Computed values

## orthorhombic Ag4Te5S (Pmmn, #59)
r2SCAN results
crystal density: 6.54 g/cm³
formation energy with respect to competing phases: 89 meV/atom
E_coh per atom: 2.56 eV per atom
electronic density of states at the Fermi level N(E_F): 0.52 per eV per atom

## rhombohedral NdAgO2 (R-3m, #166)
r2SCAN results
crystal density: 6.37 g/cm³
formation energy with respect to competing phases: 22 meV/atom

## monoclinic Sr4V4O11 (C2, #5)
r2SCAN results
crystal density: 4.93 g/cm³
formation energy with respect to competing phases: -1 meV/atom
E_coh per atom: 5.97 eV per atom

## 1T-TiTe2 (P-3m1)
vdW-DF3-opt2 results
crystal density: 6.38 g/cm³
formation energy with respect to competing phases: -28 meV/atom
electronic density of states at the Fermi level N(E_F): 0.51 per eV per atom
experimental value: density = 6.34 g/cm³ (hexagonal)

## monoclinic Cu2GeTeS2 (Cc, #9)
r2SCAN results
crystal density: 5.18 g/cm³
formation energy with respect to competing phases: 64 meV/atom
E_coh per atom: 3.57 eV per atom

## tetragonal Zn5In2Te8 (I-4m2, #119)
r²SCAN+rVV10 results
crystal density: 5.70 g/cm³
formation energy with respect to competing phases: 10 meV/atom
E_coh per atom: 2.74 eV per atom

## stillwellite-type LaSiBO5 (P3_1, #144)
r2SCAN results
crystal density: 4.64 g/cm³
formation energy with respect to competing phases: -26 meV/atom
E_coh per atom: 6.87 eV per atom

## monoclinic Ba2LaTaO6 (C2/m, #12)
r2SCAN results
crystal density: 7.08 g/cm³
formation energy with respect to competing phases: -31 meV/atom
E_coh per atom: 6.68 eV per atom

## hexagonal Gd2Zn6Ge3 (P-62m, #189)
r2SCAN results
crystal density: 7.76 g/cm³
formation energy with respect to competing phases: -1 meV/atom
E_coh per atom: 3.02 eV per atom
electronic density of states at the Fermi level N(E_F): 0.14 per eV per atom

## rhombohedral Bi6IO12 (R-3, #148)
r²SCAN+rVV10 results
crystal density: 8.82 g/cm³
E_coh per atom: 3.80 eV per atom

## monoclinic Nd4Cu2O7 (C2/m, #12)
r²SCAN+U+rVV10 results
crystal density: 7.12 g/cm³
formation energy with respect to competing phases: 25 meV/atom

## tetragonal YZr4N5 (I4/m, #87)
r2SCAN results
crystal density: 6.97 g/cm³
formation energy with respect to competing phases: 30 meV/atom
E_coh per atom: 7.01 eV per atom
electronic density of states at the Fermi level N(E_F): 0.31 per eV per atom

## monoclinic YIn3S6 (P2_1/m, #11)
r²SCAN+rVV10 results
crystal density: 4.84 g/cm³
formation energy with respect to competing phases: 20 meV/atom
E_coh per atom: 4.23 eV per atom
experimental value: YIn3S6 (orthorhombic, Pbam): density = 4.38 g/cm³ (directly measured density)

## Ni2AlGe3 (C2221)
r2SCAN results
crystal density: 7.00 g/cm³
formation energy with respect to competing phases: 53 meV/atom
E_coh per atom: 4.35 eV per atom
electronic density of states at the Fermi level N(E_F): 0.22 per eV per atom

## orthorhombic Y2W3O12 (Pbcn, #60)
r2SCAN results
crystal density: 4.27 g/cm³
formation energy with respect to competing phases: 17 meV/atom
E_coh per atom: 6.74 eV per atom
experimental value: density = 4.4 g/cm³

## monoclinic TiTa2Se4 (C2/m, #12)
r²SCAN+rVV10 results
crystal density: 8.75 g/cm³
formation energy with respect to competing phases: 29 meV/atom
E_coh per atom: 5.67 eV per atom
electronic density of states at the Fermi level N(E_F): 0.46 per eV per atom